First-principles data

- Nb3Mo3SnGe (space group No. 146): DFT-PBEsol ΔH_f -0.2 eV/atom
- Ge3H12AlN (space group R3m): DFT (LDA) (remark: doubtful: it includes the strain energy of another functional's geometry) ΔH_f 0.0 eV/atom
- FeSn (space group No. 12), ferromagnetic: DFT-PBEsol ΔH_f 0.0 eV/atom
- Sc5In4Ga (space group No. 123): optB88-vdW (remark: doubtful: it includes the strain energy of another functional's geometry) ΔH_f -0.5 eV/atom
- ZrCd3 (space group No. 221): DFT-PBEsol ΔH_f -0.1 eV/atom
- Sc4Li3Zn (space group No. 123): DFT-r2SCAN ΔH_f 0.1 eV/atom
- Co5AlSi4 (space group No. 123): DFT-HSE06 (remark: doubtful: it includes the strain energy of another functional's geometry) ΔH_f -0.4 eV/atom
- Co2IrNi2Al5 (space group No. 38): DFT-r2SCAN (remark: doubtful: it includes the strain energy of another functional's geometry) ΔH_f -0.7 eV/atom
- MgCdNi4Ga2 (space group Cmmm): vdW-DF2 ΔH_f -0.1 eV/atom
- W2ReTe4Se2 (space group No. 156): DFT-HSE06 (remark: doubtful: it includes the strain energy of another functional's geometry) ΔH_f -0.1 eV/atom
- TiNi6Ge6 (space group P6/mmm): DFT-HSE06 (remark: doubtful: it includes the strain energy of another functional's geometry) ΔH_f -0.4 eV/atom
- Ge4SSe2Te (space group No. 10): DFT-r2SCAN ΔH_f -0.1 eV/atom
- Zn2Al2SiGeO8F2 (space group No. 5): TPSS (remark: doubtful: it includes the strain energy of another functional's geometry) ΔH_f -2.4 eV/atom
- CsAsCl6 (space group No. 216): DFT-HSE06 ΔH_f -1.0 eV/atom
- Ba4SiF4 (space group C2/m): DFT (LDA) (remark: doubtful: it includes the strain energy of another functional's geometry) ΔH_f -2.8 eV/atom
- WSbBi (space group I4/mmm): DFT-r2SCAN (remark: doubtful: it includes the strain energy of another functional's geometry) ΔH_f 0.2 eV/atom
- MnNi4 (space group I4/m): DFT-HSE06 (remark: doubtful: it includes the strain energy of another functional's geometry) ΔH_f -0.1 eV/atom
- Zn3STe2 (space group No. 156): PBEsol+D3(BJ) (remark: doubtful: it includes the strain energy of another functional's geometry) ΔH_f -0.4 eV/atom
- CaGeAs2O8 (space group No. 12): DFT-PBEsol ΔH_f -1.7 eV/atom
- PdPtIn3 (space group No. 10): mBEEF (remark: doubtful: it includes the strain energy of another functional's geometry) ΔH_f -0.6 eV/atom
- Y6FeAs2 (space group P-62m): DFT-PBEsol ΔH_f -0.7 eV/atom
- Y2Cu2Ge (space group No. 65): RPA@r²SCAN ΔH_f -0.5 eV/atom
- SrCrF6 (space group No. 225): DFT (LDA) (remark: doubtful: it includes the strain energy of another functional's geometry) ΔH_f -3.2 eV/atom
- Co2NiCu3Sn2 (space group Pm): DFT-PBEsol ΔH_f 0.0 eV/atom